First-principles data

Ti3Ir2NiZn3 [P-62m] | MACE-MPA-0 (machine-learned potential) | min. optical phonon freq. at Γ (imag. as negative) 61.81 cm-1
CsAuF6 [R-3] | PBEsol | min. optical phonon freq. at Γ (imag. as negative) 49.64 cm-1 | average high-frequency dielectric constant 2.463 | direction-averaged n(0) 1.569 | birefringence n∥ − n⊥ relative to the optic axis 0.018
Zr2TaSe4Te2 [P3m1] | r²SCAN+D3(BJ) | min. optical phonon freq. at Γ (imag. as negative) 19.70 cm-1
Nb4N5 [I4/m] | HSE06 | min. optical phonon freq. at Γ (imag. as negative) 134.4 cm-1
ZnO [P3m1], under biaxial strain of +2.4% in the (0001) plane | r2SCAN | min. optical phonon freq. at Γ (imag. as negative) 59.92 cm-1
BiRhCl6 [C2], at the lattice parameters of BiRhBr6 | HSE06+D3(BJ) | min. optical phonon freq. at Γ (imag. as negative) -30.21 cm-1
HfCuZn2 [F-43m] | PBEsol | min. optical phonon freq. at Γ (imag. as negative) 147.2 cm-1 | dimensionless electron–phonon coupling λel-ph 0.401 | electron MFP at 300 K 7.179 nm
Ti2TaNbCu8 [C2/m], under biaxial strain of -1% in the (010) plane | r2SCAN | min. optical phonon freq. at Γ (imag. as negative) 83.56 cm-1
Hg5S4Se [R3m] | r2SCAN | min. optical phonon freq. at Γ (imag. as negative) 16.14 cm-1
W3MoS8 [P-6m2] | r²SCAN+rVV10 | min. optical phonon freq. at Γ (imag. as negative) 17.48 cm-1
CaMgAgY [F-43m], +3.6% uniaxial deformation along [110] | HSE06 | min. optical phonon freq. at Γ (imag. as negative) 53.10 cm-1
RbAg2AuS2 [C2/m], under biaxial strain of +0.8% in the (010) plane | r2SCAN | min. optical phonon freq. at Γ (imag. as negative) 47.10 cm-1 | average high-frequency dielectric constant 4.826 | direction-averaged n(0) 2.197
Cs2GeClBr5 [I4mm] | r2SCAN | min. optical phonon freq. at Γ (imag. as negative) 38.74 cm-1
InBiO2 [P63/mmc], under biaxial strain of -2.4% in the (11-20) plane | PBEsol | min. optical phonon freq. at Γ (imag. as negative) 29.08 cm-1
LiNbOsPb [F-43m] | SevenNet-l3i5+D3(BJ) (machine-learned potential) | min. optical phonon freq. at Γ (imag. as negative) 111.9 cm-1
SiSn [R3m] | PBEsol | min. optical phonon freq. at Γ (imag. as negative) 31.30 cm-1 | lattice thermal conductivity at 300 K, averaged over x, y and z 47.79 W m-1 K-1 | lattice thermal conductivity perpendicular to the c axis at 300 K 51.00 W m-1 K-1 | lattice contribution to the c-axis thermal conductivity at 300 K 41.38 W m-1 K-1 | isotropic average of the lattice thermal conductivity tensor at 300 K in the absence of isotopic disorder 55.64 W m-1 K-1
Sc2PtCuAl4 [Amm2] | PBEsol | min. optical phonon freq. at Γ (imag. as negative) 117.0 cm-1 | dimensionless electron–phonon coupling λel-ph 0.254 | electron MFP at 300 K 10.41 nm
SrCaSb [I4/mmm], at 8 GPa | MACE-MPA-0+D3(BJ) (machine-learned potential) | min. optical phonon freq. at Γ (imag. as negative) 68.79 cm-1
Al3NAs2 [P3m1] | HSE06 | min. optical phonon freq. at Γ (imag. as negative) 67.95 cm-1
Pb2ZnSe2Te [P-3m1], at the lattice parameters of Pb2CdSe2Te | PET-MAD-S 1.6 (machine-learned potential) | min. optical phonon freq. at Γ (imag. as negative) -62.19 cm-1
RbLiCdO2 [C2/m] | PBEsol | min. optical phonon freq. at Γ (imag. as negative) 49.02 cm-1 | average high-frequency dielectric constant 3.938 | direction-averaged n(0) 1.984
BiScO3 [R-3] | rVV10 | min. optical phonon freq. at Γ (imag. as negative) 81.60 cm-1
AgZnSn [F-43m] | PBEsol | min. optical phonon freq. at Γ (imag. as negative) 104.5 cm-1
Mg4Te3O [P-43m] | LDA | min. optical phonon freq. at Γ (imag. as negative) 47.99 cm-1